We ran B3LYP-D4/C-PCM on the first intermediate in the aqueous cleavage of the Si-O bond of Si(NH2)(OH)2-OSiH3 (a cluster model of silicon oxynitride) by water (helped by H3PO4) (3 further explicit waters, etchant at 1 mol/L, associative path; at this point: adduct) and found that its Si-O bond distance (bond to the leaving group) is 1.641 angstrom.